| compound | case | method | remark | result |
|---|---|---|---|---|
| a-GaZnO (Ga:Zn = 1:2) | O atom (bonded to 1 Ga and 2 Zn at 1.83 to 1.99 Å), non-defective cell, melt-quench realization 7 | LAK on r2SCAN geometries | such values missed their lab check; a learned potential made the glass | quadrupole coupling C_Q of ¹⁷O 3.60 MHz |
| a-InGaZnO₄ (cooling rate 270 K/ps) | O atom (bonded to 1 Ga and 3 Zn; 3.22 Å from the defect) at an O vacancy with one H 3.6 Å away (charge -1; as H on metal; the missing O was bonded to 2 In and 1 Ga; the metals nearest to the vacant site are Zn at 1.5 Å, In at 1.9 Å, Zn at 2.1 Å, Zn at 2.6 Å and Ga at 3.0 Å) | LAK on r2SCAN geometries | such values missed their lab check; a learned potential made the glass; metals trap two of the electrons, and in HSE06 such forms are almost never as stable as charge +1; includes a lasting rearrangement of the glass | quadrupole coupling C_Q of ¹⁷O -2.18 MHz |
| amorphous Ga2O3 | O atom (bonded to 3 Ga; 3.68 Å from the defect) at interstitial H (charge +1; as a hydroxyl; nearest metals Ga at 2.3 Å, Ga at 2.4 Å, Ga at 2.4 Å, Ga at 2.5 Å and Ga at 2.9 Å) | LAK on r2SCAN geometries | such values missed their lab check; a learned potential made the glass | quadrupole coupling C_Q of ¹⁷O 4.90 MHz |
| amorphous In-Zn oxide (In:Zn = 2:1) | O atom (bonded to 4 In; 3.99 Å from the defect) at interstitial H (charge -1; as H on metal; nearest metals In at 1.8 Å, In at 1.9 Å, Zn at 2.6 Å, In at 3.2 Å and Zn at 3.5 Å) | LAK on r2SCAN geometries | such values missed their lab check; a learned potential made the glass; usually not the lowest form at this charge | quadrupole coupling C_Q of ¹⁷O -1.26 MHz |
| a-InZnO (In:Zn = 1:3) | O atom (bonded to 4 Zn; 3.89 Å from the defect) at an O vacancy (charge +2; the missing O was bonded to 4 Zn; nearest metals Zn at 1.5 Å, Zn at 1.9 Å, Zn at 2.8 Å, Zn at 2.9 Å and Zn at 3.0 Å) | LAK on r2SCAN geometries | such values missed their lab check; a learned potential made the glass; includes a lasting rearrangement of the glass | quadrupole coupling C_Q of ¹⁷O 1.28 MHz |
| amorphous 3:1:1 indium-gallium-zinc oxide | O atom (bonded to 4 In; 2.53 Å from the defect) at an O vacancy with one H 3.9 Å away (charge -1; as H on metal; the missing O was bonded to 2 In and 1 Zn; the metals nearest to the vacant site are Ga at 1.1 Å, Zn at 1.8 Å, Zn at 2.0 Å, In at 3.3 Å and Zn at 3.4 Å) | HSE06 on r2SCAN geometries | such values missed their lab check; a learned potential made the glass; it may ionize in a larger cell; metals trap two of the electrons, and in HSE06 such forms are almost never as stable as charge +1 | quadrupole coupling C_Q of ¹⁷O 2.02 MHz |
| a-GaZnO (Ga:Zn = 1:1) | O atom (bonded to 1 Ga and 2 Zn; 2.92 Å from the defect) at an O vacancy holding two H (charge 0; as two H on metals; the missing O was bonded to 1 Ga and 2 Zn; nearest metals Ga at 1.8 Å, Zn at 2.0 Å, Zn at 2.1 Å, Zn at 2.8 Å and Zn at 3.7 Å) | r2SCAN meta-GGA | such values missed their lab check; a learned potential made the glass | quadrupole coupling C_Q of ¹⁷O 3.64 MHz; field-gradient asymmetry η 0.54 |
| a-GaZnO (Ga:Zn = 1:5) | O atom (bonded to 1 Ga and 3 Zn at 1.88 to 2.34 Å), non-defective cell, melt-quench realization 4 | LAK on r2SCAN geometries | such values missed their lab check; a learned potential made the glass; the sign means little, as η is near 1 | quadrupole coupling C_Q of ¹⁷O 3.10 MHz |
| a-GaZnO (Ga:Zn = 5:1) | O atom (bonded to 2 Ga; 1.32 Å from the defect) at an O vacancy with two H 2.7 and 4.2 Å away (charge +2; as one H on metal and a hydroxyl; the missing O was bonded to 3 Ga; the metals nearest to the vacant site are Ga at 2.0 Å, Ga at 2.1 Å, Ga at 2.4 Å, Ga at 2.8 Å and Ga at 3.4 Å) | r2SCAN meta-GGA | such values missed their lab check; a learned potential made the glass | quadrupole coupling C_Q of ¹⁷O 4.88 MHz; field-gradient asymmetry η 0.74 |
| amorphous 1:3:2 indium-gallium-zinc oxide | O atom (bonded to 2 In and 2 Ga; 2.93 Å from the defect) at interstitial H (charge +1; as a hydroxyl; nearest metals Ga at 2.5 Å, Ga at 2.5 Å, Ga at 3.3 Å, Zn at 3.4 Å and Ga at 3.5 Å) | LAK on r2SCAN geometries | such values missed their lab check; a learned potential made the glass | quadrupole coupling C_Q of ¹⁷O 0.77 MHz |
| amorphous In2O3 | O atom (bonded to 4 In at 2.14 to 2.33 Å), defect-free, quenched sample 5 | r2SCAN with semicore states | such values missed their lab check; a learned potential made the glass | quadrupole coupling C_Q of ¹⁷O -1.83 MHz |
| amorphous 3:2:1 indium-gallium-zinc oxide | O atom (bonded to 1 In, 1 Ga and 2 Zn; 3.35 Å from the defect) at interstitial H (charge -1; as a hydroxyl; nearest metals Zn at 2.4 Å, Ga at 2.4 Å, Ga at 2.5 Å, Ga at 2.7 Å and In at 2.9 Å) | HSE06 on r2SCAN geometries | such values missed their lab check; a learned potential made the glass; metals trap two of the electrons, and in HSE06 such forms are almost never as stable as charge +1; includes a lasting rearrangement of the glass | quadrupole coupling C_Q of ¹⁷O 3.01 MHz |
| a-GaZnO (Ga:Zn = 2:1) | O atom (bonded to 2 Ga and 1 Zn at 1.83 to 1.94 Å) (the lower in coupling of 2 such), non-defective cell, melt-quench realization 3 | r2SCAN with semicore states | such values missed their lab check; a learned potential made the glass | quadrupole coupling C_Q of ¹⁷O 5.30 MHz |
| amorphous 1:2:1 indium-gallium-zinc oxide | O atom (bonded to 1 In, 1 Ga and 1 Zn; 3.33 Å from the defect) at an O vacancy (charge 0; the missing O was bonded to 1 In and 2 Ga; nearest metals Ga at 1.5 Å, Ga at 1.8 Å, In at 2.9 Å, In at 2.9 Å and Zn at 3.2 Å) | HSE06 on r2SCAN geometries | such values missed their lab check; a learned potential made the glass | quadrupole coupling C_Q of ¹⁷O 5.39 MHz |
| a-InGaO (In:Ga = 1:2) | O atom (bonded to 2 In and 1 Ga; 2.82 Å from the defect) at an O vacancy holding one H (charge +1; as H on metal; the missing O was bonded to 1 In and 2 Ga; nearest metals Ga at 1.7 Å, In at 2.0 Å, Ga at 2.6 Å, Ga at 3.3 Å and In at 3.4 Å) | r2SCAN meta-GGA | such values missed their lab check; a learned potential made the glass | quadrupole coupling C_Q of ¹⁷O 5.47 MHz; field-gradient asymmetry η 0.33 |
| a-InGaO (In:Ga = 3:1) | O atom (bonded to 1 In and 2 Ga; to 2 In and 2 Ga without the defect; 3.70 Å from the defect) at interstitial H (charge +1; as a hydroxyl; nearest metals Ga at 2.4 Å, In at 2.6 Å, In at 2.7 Å, In at 2.9 Å and In at 3.1 Å) | LAK on r2SCAN geometries | such values missed their lab check; a learned potential made the glass | quadrupole coupling C_Q of ¹⁷O 4.44 MHz |
| a-InZnO (In:Zn = 1:2) | O atom (neighbours Zn at 1.95 Å (which has 4 O), In at 2.06 Å (5 O), In at 2.13 Å (4 O); 2.65 Å from the defect) at an O vacancy holding two H (charge 0; as two H on metals; the missing O was bonded to 2 In and 2 Zn; nearest metals Zn at 1.9 Å, In at 2.4 Å, Zn at 2.6 Å, In at 2.8 Å and Zn at 3.0 Å) | LAK on r2SCAN geometries | such values missed their lab check; a learned potential made the glass; the sign means little, as η is near 1 | quadrupole coupling C_Q of ¹⁷O 3.31 MHz; field-gradient asymmetry η 0.94 |
| amorphous 5:1:6 indium-gallium-zinc oxide | O atom (bonded to 2 In and 1 Ga at 1.84 to 2.21 Å), non-defective cell, melt-quench realization 7 | r2SCAN with semicore states | such values missed their lab check; a learned potential made the glass | quadrupole coupling C_Q of ¹⁷O -5.54 MHz |
| a-InZnO (In:Zn = 5:1) | O atom (bonded to 4 In at 2.10 to 2.26 Å), non-defective cell, melt-quench realization 4 | r2SCAN with semicore states | such values missed their lab check; a learned potential made the glass | quadrupole coupling C_Q of ¹⁷O 1.36 MHz |
| amorphous 5:1:3 indium-gallium-zinc oxide | O atom (bonded to 2 In and 2 Zn at 1.97 to 2.23 Å), non-defective cell, melt-quench realization 6 | r2SCAN with semicore states | such values missed their lab check; a learned potential made the glass; the sign means little, as η is near 1 | quadrupole coupling C_Q of ¹⁷O 1.92 MHz |
| amorphous 1:1:4 indium-gallium-zinc oxide | O atom (bonded to 1 In, 1 Ga and 2 Zn; 3.22 Å from the defect) at an O vacancy (charge 0; the missing O was bonded to 2 Ga and 2 Zn; nearest metals Ga at 1.5 Å, Ga at 1.6 Å, Zn at 2.5 Å, Zn at 2.8 Å and Zn at 3.3 Å) | LAK on r2SCAN geometries | such values missed their lab check; a learned potential made the glass; includes a lasting rearrangement of the glass | quadrupole coupling C_Q of ¹⁷O -2.71 MHz |
| a-InZnO (In:Zn = 1:5) | O atom (bonded to 2 In and 2 Zn; 3.66 Å from the defect) at interstitial H (charge -1; as a hydroxyl; nearest metals Zn at 2.5 Å, Zn at 2.5 Å, Zn at 2.5 Å, Zn at 2.6 Å and Zn at 3.1 Å) | r2SCAN meta-GGA | such values missed their lab check; a learned potential made the glass; it may ionize in a larger cell; metals trap two of the electrons, and in HSE06 such forms are almost never as stable as charge +1 | quadrupole coupling C_Q of ¹⁷O 2.56 MHz; field-gradient asymmetry η 0.17 |
| amorphous 4:1:1 indium-gallium-zinc oxide | O atom (bonded to 2 In, 1 Ga and 1 Zn; 3.52 Å from the defect) at an O vacancy (charge 0; the missing O was bonded to 2 In, 1 Ga and 1 Zn; nearest metals Zn at 1.7 Å, Ga at 1.7 Å, In at 2.4 Å, In at 2.4 Å and Ga at 3.3 Å) | HSE06 on r2SCAN geometries | such values missed their lab check; a learned potential made the glass | quadrupole coupling C_Q of ¹⁷O 2.62 MHz |
| amorphous In-Ga-Zn oxide (In:Ga:Zn = 2:3:1) | O atom (bonded to 3 In; 3.69 Å from the defect) at an O vacancy (charge +2; the missing O was bonded to 2 In and 1 Ga; nearest metals In at 1.7 Å, Ga at 2.1 Å, In at 2.5 Å, Ga at 2.8 Å and Zn at 3.0 Å) | r2SCAN meta-GGA | such values missed their lab check; a learned potential made the glass; includes a lasting rearrangement of the glass | quadrupole coupling C_Q of ¹⁷O 5.54 MHz; field-gradient asymmetry η 0.11 |